Calculated properties

Within harmonic transition-state theory on rev-vdW-DF2, the reaction Ir(MeCp)(cod)* → Ir(cyclo[CCH2CH2CHCHCH2CH2CH])(MeCp)* + H* on Ir(111) precovered with 5.0 O per nm² (1.61 nm² cell, cod: 1,5-cyclooctadiene) (remark: this method missed its lab check on clean surfaces' barriers; any barrier to entering the layer is left out) is found to have a log10 of the reaction probability per collision from the gas (300 °C, if the layer doesn't block it) of 0.0.

Within HSE06+D3(BJ), interstitial H near the interface of amorphous Al2O3 on SnO(001) (0.0 Å into the SnO from interface 1, bonded to 1 O at charge +1, bonded to 1 Sn at charge -1, Fermi level at the VBM of SnO, against H2 molecules) (remark: one site in one model; not checked against measurements) is found to have a formation energy (charge -1) of 1.15 eV.

Within TASK, V_Ge near the interface of Si0.5Ge0.5 grown pseudomorphically on Si(001) (depth in Si0.5Ge0.5 = 7.7 Å relative to interface 1, first-shell neighbours 3×Ge, 1×Si) (remark: one site in one model; a nearby site is lower; a lower state of another sort isn't counted; the same calculation in HSE06 missed its lab check) is found to have an effective correlation energy U (charge 0) of 0.64 eV.

The reaction B-C + CH3OH → B-OCH3 + H-C of one molecule with one B-C bond in SiBCN glass (H atomic fraction 8%, model stoichiometry Si28B24N54C8H10) (for one typical 1.6 Å bond joining the target B (neighbors: 2 N, 1 C) to the leaving C (neighbors: 2 B, 2 Si, angles to this bond 92°, 118° and 121°)) was studied in r²SCAN on r²SCAN+rVV10 geometries (remark: barely checked against measurements; the glass is a bond-switching model; other bonds change too; this glass's gap and easiest reactions may be those of defects; probably about 0.2 eV too low, to judge by coupled cluster on molecules; includes the molecule's move from another atom, where it may react more easily), where its activation barrier (from the molecule's lowest state beside the bond) equals 3.45 eV.

Within r²SCAN+rVV10, the band of the Si-O stretch of OH bonded to La and Si (mixed with the Si-O stretch of OH bonded to Si; one mode per cell) at the reacting site before the step La-O-H* + HfCl4 → La-O-HfCl3* + HCl (earlier: LaCp3 binds at O-H and loses Cp as CpH, then H2O replaces the grafted group's Cp with OH, releasing CpH (twice)) on α-cristobalite SiO2(101) surface with 4.9 single silanol groups per nm² (in-plane cell area of 1.6 nm²) (remark: such values missed their lab check in r2SCAN+rVV10; other bonds also changed, which the equation doesn't show) is found to have a harmonic wavenumber of 890 cm-1.

CH3CC adsorbed on θ-CuAl2(101) (Al/Cu-terminated) was studied in optB88-vdW//rev-vdW-DF2 (remark: the same calculation in rev-vdW-DF2 missed its lab check), where its formation energy (against CH4(g) and H2(g)) equals 3.80 eV.

An O atom (bonded to 1 In and 3 Zn; 2.95 Å from the defect) at an O vacancy holding two H (charge 0; as two H on metals; the missing O was bonded to 4 In; nearest metals In at 2.2 Å, In at 2.3 Å, In at 2.4 Å, In at 2.8 Å and Zn at 3.0 Å) in amorphous In-Ga-Zn-O (In:Ga:Zn = 2:1:3) was studied in r2SCAN meta-GGA (remark: such values missed their lab check; a learned potential made the glass), where its quadrupole coupling C_Q of ¹⁷O equals -1.84 MHz and its field-gradient asymmetry η equals 0.52.

Si diffusing by the vacancy mechanism in Al3Ru2 [I4/mmm, #139] (initial configuration Si on Ru site plus V(Ru), ground-state pair has Si shifted to the Al site) was studied in RPBE on r²SCAN geometries (remark: not checked against measurements; an upper bound; activation energies built on it missed their lab check), where its migration barrier (within the (001) plane) equals 2.97 eV and its top of the highest hop in which the guest moves (above the lowest guest-vacancy pair) equals 2.66 eV.

Within binary-encounter-Bethe (BEB) theory on G0W0 levels//ωB97X-D3(BJ), gaseous Nb(tBu)F4 (name: (tert-butyl)tetrafluoroniobium) (remark: not checked against measurements) is found to have a total electron-impact ionization cross section at 100 eV of 19.6 Å², a total electron-impact ionization cross section at 200 eV of 16.7 Å², a total electron-impact ionization cross section at 500 eV of 10.4 Å² and a total electron-impact ionization cross section at 1000 eV of 6.47 Å².

Within r²SCAN+rVV10//rev-vdW-DF2, the dissociation of adsorbed CH3CH2C into adsorbed CH3CHC and H on the Si/Ti-terminated Ti5Si3(0001) surface (remark: not checked against measurements; run without spin, with rev-vdW-DF2's change with spin added; the program warned about an electronic state) is found to have a reaction energy (each species adsorbed separately) of -0.88 eV.

hydrogen interstitial (H_i) in a-In-Al-Zn-O with In:Al:Zn = 3:1:2 (154-atom supercell, sample 3) was studied in r2SCAN meta-GGA (remark: a learned potential made the glass; not checked against measurements; the RPA puts such levels lower in energy; the trap may ionise in a larger cell), where its transition level below conduction band (+1/-1, between each charge's most stable site) equals -0.93 eV.

Within r2SCAN meta-GGA, a Ga atom (bonded to 4 O at 1.83 to 1.88 Å) (the higher in coupling of 2 such) in amorphous GaZnO_x (Ga/Zn = 1/1) (defect-free, melt-quenched sample 8) (remark: such values missed their lab check; a learned potential made the glass) is found to have a quadrupole coupling C_Q of ⁷¹Ga of 13.3 MHz and a field-gradient asymmetry η of 0.87.

P-core undissociated 60° dislocation with Ni on the In site, in indium phosphide (InP) [F-43m, #216] (Burgers vector 1/2⟨110⟩, line along ⟨110⟩, glide plane (111), core structure: glide set, with a 5/7 ring and a single period, one defect per 16.7 Å of line) was studied in r2SCAN meta-GGA (remark: not checked against measurements; includes the potential of a charged line, which depends on the cell), where its transition level above the bulk valence band (+1/0, at the core) equals 0.84 eV.

Within harmonic transition-state theory on optB88-vdW//rev-vdW-DF2, the dissociation of adsorbed ScBr3 into adsorbed ScBr2 and Br on Al/Sc-terminated Al3Sc(111) with 16.4 preadsorbed Al atoms per nm² (in-plane cell area 1.16 nm²) (remark: the same calculation in rev-vdW-DF2 missed its lab check on clean surfaces' barriers; the surface itself rearranges; the barrier may be too high, as the path starts above the reactants' lowest state; may be too fast, as any rise to the separated fragments isn't counted) is found to have a log10 of the forward rate constant in s⁻¹ (200 °C) of 0.6, a log10 of the forward rate constant in s⁻¹ (300 °C) of 2.7 and a log10 of the forward rate constant in s⁻¹ (400 °C) of 4.2.

Within transition-state theory on rev-vdW-DF2//r²SCAN+rVV10, the etch step CF3I(g) → CF3 (on 1 In) + I (on 1 As) (CF3I breaking its C-I bond) on InAs(110) at zero adsorbate coverage (surface area of 1.57 nm² per cell) (remark: not checked against measurements) is found to have a log10 of the rate of crossing the barrier in s⁻¹ (from the gas at 1 Torr, per free site, 25 °C) of -3.9, a log10 of the rate of crossing the barrier in s⁻¹ (from the gas at 1 Torr, per free site, 250 °C) of -1.5, a log10 of the rate of crossing the barrier in s⁻¹ (from the gas at 1 Torr, per free site, 600 °C) of 0.0, a log10 of the rate constant of crossing the barrier in s⁻¹ (from the adsorbed state, 25 °C) of -1.0, a log10 of the rate constant of crossing the barrier in s⁻¹ (from the adsorbed state, 250 °C) of 4.8 and a log10 of the rate constant of crossing the barrier in s⁻¹ (from the adsorbed state, 600 °C) of 8.0.

F⁻-induced Ge-Ge bond breaking in Ge(GeH3)(OH)2-GeH3 (a germanium cluster model) in water (4 additional explicit waters, etchant concentration 1 mol/L, direct mechanism with no adduct formation, alternative to the lowest-energy path located) was studied in r²SCAN-D4/SMD//B3LYP-D4 (remark: this method missed its lab check; ωB97M-V's barriers for Ge and SiGe are far above those from measured etch rates), where its Gibbs energy barrier at 25 °C (largest rise from the reactants or any minimum reached first) equals 100.3 kJ/mol.

The reaction O-H* + SiH2(NMe2)2 → O-SiH2(NMe2)* + HNMe2 (first ligand exchange) on hydroxylated α-Al2O3(0001) surface bearing 15.3 bridging OH per nm² (in-plane supercell area of 1.37 nm²) was studied in r²SCAN+rVV10, where its zero-point correction to the activation barrier (from the adsorbed state) equals -0.08 eV, its zero-point correction to the transition-state energy (relative to the separated reactants) equals -0.09 eV, its zero-point correction to the adsorption energy before reaction equals -0.01 eV and its zero-point correction to the reaction energy (from the separated reactants to the separated products) equals 0.04 eV.

Within r2SCAN meta-GGA, an O atom (bonded to 2 In and 1 Zn; 3.12 Å from the defect) at an O vacancy holding one H (charge +1; as H on metal; the missing O was bonded to 3 In and 1 Zn; nearest metals In at 2.2 Å, In at 2.3 Å, Zn at 2.5 Å, In at 2.6 Å and Ga at 3.3 Å) in amorphous In-Ga-Zn oxide (In:Ga:Zn = 4:1:1) (remark: not checked against measurements; a learned potential made the glass; without the cell's charged background, about 0.2 eV higher per unit of positive charge; with the core hole its sign may differ) is found to have an initial-state O 1s binding-energy shift (relative to its element's mean in the defect-free film) of -0.56 eV and an initial-state O 1s binding-energy shift (relative to the same atom without the defect) of 0.21 eV.

An ordered monolayer of the carboxylic acid C7H6O2 (R-COOH → RCOO* + H*, R = phenyl, H* on a surface anion) on bare (10-10)-oriented GaN surface (grafting density 4.06 molecules/nm², 2 per simulation cell) was studied in rev-vdW-DF2, where its mean number of bonds to the surface equals 1.5 per molecule and its mean bond length from the molecule's O to the surface's Ga equals 1.96 Å.

An O atom (neighbours Ga at 1.82 Å (which has 4 O), Ga at 1.94 Å (5 O), Ga at 1.96 Å (5 O); 2.17 Å from the defect) at an O vacancy (charge +2; the missing O was bonded to 2 In and 1 Ga; nearest metals Ga at 2.1 Å, In at 2.2 Å, In at 2.4 Å, Ga at 2.9 Å and Ga at 3.4 Å) in amorphous InGaO_x (In/Ga = 1/2) (spectrum broadened by 1 eV, photon energies calibrated using the experimental ZnO peak) was studied in LAK with a full core hole on r²SCAN geometries (remark: such values missed their lab check; a learned potential made the glass), where its onset of the O K-edge absorption (where the cross-section reaches 0.25 Mb) equals 532.67 eV, its centroid of the O K-edge absorption (over 528 to 548 eV) equals 538.81 eV, its peak energy of the O K-edge absorption (1st of 3 peaks) equals 535.0 eV, its peak energy of the O K-edge absorption (2nd of 3 peaks) equals 541.0 eV and its peak energy of the O K-edge absorption (3rd of 3 peaks) equals 546.2 eV.

The etch step (*Ge)2(*GeI)GeI + Br(g) → (*Ge)2GeIBr + *GeI• (Br• breaking the Ge-Ge dimer bond) on mono-I-terminated Ge(100)-(2×1) (one I bonded to each dimer atom) (surface area of 1.28 nm² per cell) was studied in r²SCAN+rVV10 (remark: not checked against measurements; other bonds change too; without the halogen atom's spin-orbit coupling), where its reaction energy (from the separated reactants to the product, at the best site found) equals -0.89 eV.

a threefold-coordinated Si with two C and one O neighbours near the SiO2/3C-SiC(001) interface (0.8 Å into the 3C-SiC from interface 1, total charge 0, reaction: Si• + H2O → Si-OH + H) was studied in HISS + transition-state theory with a kT/h prefactor (remark: one path at one site in one model; the bonds that change differ from those named; a higher saddle may be missing; the products have a lower arrangement; not checked against measurements), where its log10 of the zero-point-corrected reverse rate per second (at 125 °C) equals 1.2 and its log10 of the zero-point-corrected reverse rate per second (at 400 °C) equals 6.2.

Within r2SCAN meta-GGA, interfacial B in the Cu(111)/N-TaN(0001) coincidence interface (N-terminated TaN, WC structure type) (one solute atom per 0.66 nm², with TaN strained -0.6% and -0.6% to fit a 4:3 surface-cell match at 30° rotation) (remark: not checked against measurements; an idealized interface, with no sites tried inside the TaN; the fracture surfaces are metastable) is found to have a free-surface segregation energy from an interstitial site in bulk Cu (negative if bound) (solute on the Cu fracture surface) of -0.36 eV.

Within r2SCAN meta-GGA, a freestanding (111) thin film (t = 0.49 nm) of triniobium aluminide (Nb3Al) [Pm-3n, #223] (7-layer slab, Al-terminated on both sides) is found to have a relaxed interlayer spacing (layers 1 and 2 from the top) of 0.722 Å, a relaxed interlayer spacing (layers 2 and 3 from the top) of 1.190 Å and a relaxed interlayer spacing (layers 3 and 4 from the top) of 0.151 Å.

the gas-phase ligand exchange Mo((CH3)3CN)2Cl2 + Si2H6 → MoH((CH3)3CN)2Cl + SiH3SiH2Cl was studied in transition-state theory with Eckart tunneling on PBE0-D3(BJ)//ωB97X-D3(BJ) (remark: not checked against measurements), where its log10 of the rate constant in cm³ molecule⁻¹ s⁻¹ (100 °C, high-pressure limit) equals -25.6, its log10 of the rate constant in cm³ molecule⁻¹ s⁻¹ (200 °C, high-pressure limit) equals -23.5, its log10 of the rate constant in cm³ molecule⁻¹ s⁻¹ (300 °C, high-pressure limit) equals -22.0 and its log10 of the rate constant in cm³ molecule⁻¹ s⁻¹ (400 °C, high-pressure limit) equals -21.0.

Within optB88-vdW//rev-vdW-DF2, the reaction Ni(dmap)2(g) + 3 SiH2Cl2(g) → NiSi(s) + Hdmap(g) + CH3N(CH3)CH2C(CH3)O(g) + 2 SiHCl3(g) + 2 H2(g) (Hdmap: 1-dimethylamino-2-propanol, dmap: 1-dimethylamino-2-propoxide) (remark: this method missed its lab check, putting depositions too far uphill) is found to have an electronic reaction energy of -0.82 eV, a reaction free energy with each gas at 1 bar (200 °C) of -2.49 eV, a reaction free energy with each gas at 1 bar (300 °C) of -2.81 eV and a reaction free energy with each gas at 1 bar (400 °C) of -3.12 eV.

Within ωB97X-D3(BJ), the gas-phase protolysis Cu(P(CH3)3)(acac) + HCl → Cu(P(CH3)3)Cl + Hacac (Hacac: acetylacetone (enol), acac: acetylacetonate) is found to have an activation entropy at 298 K and 1 bar (from separated reactants, singlet path) of -162.4 J/(mol K) and a zero-point contribution to the activation enthalpy (from separated reactants, singlet path) of 11.7 kJ/mol.

One CH4 molecule in amorphous phase of As2Se3 (deepest energy well in a single cell, centered 2.57 Å from the closest atom of the undisturbed matrix, with a closest contact of 2.80 Å between H and Se) was studied in PBE0-D3(BJ) on r²SCAN+rVV10 geometries (remark: not checked against measurements; a learned potential made the glass), where its solution energy (from the free gas, negative if bound) equals -0.20 eV.

Within HISS + transition-state theory with r²SCAN prefactors, substitutional F on the O site in amorphous In-Ga-O (In:Ga = 1:1) (avg. over sites) (remark: a learned potential made the glass; not checked against measurements; a lower hop is often missed; one hop doesn't show how mobile it is) is found to have a log10 of the lowest-barrier hop's rate per second (charge +1, F moves to another place, at 100 °C) of -5.1, a log10 of the lowest-barrier hop's rate per second (charge +1, F moves to another place, at 250 °C) of 0.0 and a log10 of the lowest-barrier hop's rate per second (charge +1, F moves to another place, at 400 °C) of 2.9.

bulk GaP (F-43m) in which 3.12% of the phosphorus sites are occupied by silicon (impurity density 7.7×10²⁰ cm⁻³) (non-SOC calculation, ordered array of neutral impurities, host at its undoped r2SCAN lattice constants) was studied in HSE06 on r²SCAN geometries (remark: not checked against measurements), where its energy of the conduction valley at L relative to the band edge (undoped host) equals 0.240 eV, its change on doping in the energy of the conduction valley at L relative to the band edge equals 0.006 eV, its energy of the conduction valley at Γ relative to the band edge (undoped host) equals 0.508 eV and its change on doping in the energy of the conduction valley at Γ relative to the band edge equals 0.113 eV.

Within r²SCAN+rVV10 on r²SCAN geometries, the recoil ejection of MoH from the surface of H/Mo(110) at a coverage of 4.8 atoms/nm² (kick along the outward normal to the entire MoH group with the ligands it shares with neighbours, 10 Mo–Mo, 1 Mo–H and 2 H–Mo surface bonds, Mo 1.10 Å beneath the top atom, cell area 0.84 nm², 0 K) (remark: the same calculation in r2SCAN missed its lab check on differences between elements' cohesive energies) is found to have a frozen-atom removal energy (to take neutral MoH far away with every atom frozen) of 9.03 eV.

Within HSE06 on r²SCAN geometries, an H atom (neighbours Ga at 1.55 Å (which has 4 O); nearest O at 2.77 and 2.79 Å) at an O vacancy holding one H (charge +1; as H on metal; the missing O was bonded to 2 Ga and 1 Zn; nearest metals Ga at 1.7 Å, Zn at 3.0 Å, Ga at 3.0 Å, Ga at 3.2 Å and Ga at 3.5 Å) in amorphous Ga-Zn oxide (Ga:Zn = 2:1) (remark: such values missed their lab check, which had only other elements; a learned potential made the glass; includes a lasting rearrangement of the glass) is found to have a quadrupole coupling C_Q of ²H of 0.078 MHz and a field-gradient asymmetry η of 0.01.